1. Mo(cyclo[CCHCHCHCHCH])(CO)3 adsorbed on Mo(110) precovered with 11.4 O per nm², cell cross-section 1.75 nm^2: rev-vdW-DF2 (remark: the layer has a lower arrangement that the search missed) net Bader charge on the adsorbate 0.07 e, work function change on adsorption -0.60 eV, highest harmonic wavenumber of the adsorbate 3116 cm-1
2. WCl6 adsorbed on Ru(0001), with a full layer of H in fcc hollows, coverage 0.99 per nm², intact: r2SCAN+rVV10 net Bader charge on the adsorbate -0.30 e, work function change on adsorption 0.79 eV